Simulation summary

Formula & Space group & Case & Functional & Result \\
\hline
tetragonal As$_{4}$Ge$_{3}$Nb$_{6}$Ni$_{16}$ & #139 & (001) slab, spin-paired calculation & DFT (r2SCAN) & work function Φ 4.97 eV \\
tetragonal AlCu$_{2}$Hf$_{2}$InPt$_{2}$ & #115 & - & DFT (r2SCAN) & heat of formation -0.71 eV per atom \\
tetragonal O$_{12}$Ru$_{4}$Sr$_{3}$ & #139 & - & DFT (r2SCAN) & cell volume per atom 12.4 Å³ per atom \\
triclinic Ba$_{8}$Ga$_{3}$ & #2 & - & DFT-PBEsol & theoretical density 5.02 g/cm3; energy relative to competing phases 34 meV atom⁻¹; electronic density of states at the Fermi level N(E$_{F}$) 0.78 per eV per atom \\